{"compound": "CaNi4Sc", "space_group": "F-43m, cubic", "method": "DFT-r2SCAN", "reflectivity (450 nm) [%]": 51, "reflectivity (550 nm) [%]": 61, "reflectivity (633 nm) [%]": 58, "reflectivity (650 nm) [%]": 58}